MnMgSe2 (space group Pmma) / DFT-r2SCAN / magnetic moment per atom 0.00 Bohr magnetons per atom